vdW-DF3-opt1 gives Ti3Ru2Pt [P4/mmm] a DOS within ~0.2 eV of EF of 0.971 states/eV per atom.

HSE12s gives the (11-20) surface of Hg2ZnTe3 [P3m1] (4.5 Å film) (remark: doubtful: it includes the strain energy of another functional's geometry) a surface formation energy of 0.13 J/m2.

vdW-DF3-opt1 predicts that the (11-20) surface of K2CuIrH6 [P-3m1] (8.4 Å film) has an electron affinity of 2.47 eV.

PBEsol gives V6Cr2Mo3In [Immm] a volume of 13.7 Å3/atom.

r2SCAN gives VZn2CdGa3 [C2/m] a formation energy of -0.05 eV/atom.

PBEsol predicts that the (110) face of NbCr [Pm-3m] (4.3 Å slab) has a magnetic moment per atom of 0.66 μB per atom.

BEEF-vdW predicts that a neutral Pt antisite on the Sn site (Pt_Sn) in Pt7Sn [Fm-3m] (supercell size: 32 atoms, chemical potential limit: Pt-rich) (remark: doubtful: it includes the strain energy of another functional's geometry) has a formation energy of 0.11 eV.

PBEsol gives a neutral Ga vacancy (V_Ga) (site 3 of 6) in Ga2NAs [Pm] (24-atom supercell, elemental reference states) a formation energy of 1.53 eV.